DFT results

When Cd2SeSO6 in Pm is calculated with DFT-PBEsol, the mean electron effective mass is 0.99 electron masses.
We ran DFT-PBE on rock-salt YS in Fm-3m and found that its formation energy is -2.0 eV per atom.
We ran DFT-PBE on HfTi6C7 in R-3m (at 4 GPa) and found that its lattice constant a is 3.087 Å, its lattice constant c is 52.76 Å, its density is 6.290 g/cm³, its mean distance to the nearest neighbour is 2.175 Å, its shortest distance from Ti to its first shell of neighbours is 2.168 Å and its longest distance from Ti to its first shell of neighbours is 2.169 Å.
When shandite (Pb2Ni3S2) (under biaxial strain of -1.5% in the (0001) plane) is calculated with DFT-r2SCAN, the energy relative to the unstrained cell is 3.109 meV/atom and the mean in-plane stress, positive in tension is -1.736 GPa.
We ran DFT-r2SCAN on W3Nb2Ta in C2/m and found that its volume is 17 Å³ per atom.
When TiAgTl2F6 in Fm-3m (under biaxial strain of +1.5% in the (001) plane) is calculated with DFT-PBE, the density is 5.963 g/cm³, the mean distance to the nearest neighbour is 2.242 Å, the shortest distance from F to its first shell of neighbours is 1.913 Å, the longest distance from F to its first shell of neighbours is 1.916 Å and the strain normal to the (001) plane is -1.277 %.
When Hf5C2N3 in R-3m (under biaxial strain of -4.5% in the (0001) plane) is calculated with DFT-PBE, the density of states within about 0.2 eV of the Fermi level is 0.230 states/eV per atom, the energy relative to the unstrained cell is 88.23 meV/atom and the mean in-plane stress, positive in tension is -27.21 GPa.
When orthorhombic TiBaO3 is calculated with PBEsol+U, the mean electron effective mass is 0.83 electron masses. Experiment gives TiBaO3 (P4mm) an electron mass of 6.5 m_e (n-type).